Calculated properties

With r²SCAN+D3(BJ), we obtain for a sheet of InGeS3 (C2/m) (layer count 1) an ionization potential (IP) of 5.90 eV.